DFT results

tetragonal CuBe2GaTe4 (I-42m, no. 121) was studied in r2SCAN+rVV10, where its shear modulus equals 34 GPa and its Young's modulus equals 86 GPa.
Within r2SCAN, tetragonal NdRu2Ge2 (I4/mmm, no. 139) is found to have a shear modulus of 70 GPa and a Young's modulus of 180 GPa.
Experimentally, Nb (Im-3m) has a shear modulus of 37.7 GPa and a Young's modulus of 103 GPa (wire). Within r2SCAN, body-centered cubic Nb is found to have a shear modulus of 24 GPa and a Young's modulus of 69 GPa.
cubic TaW (Pm-3m, no. 221) was studied in r2SCAN, where its shear modulus equals 71 GPa and its Young's modulus equals 196 GPa.